1. rhombohedral Mn-Co compound MnCo in R$\bar{3}$m: SevenNet-0 (machine-learned potential) (remark: not the ground state) energy relative to the CsCl type structure -4.15 meV/atom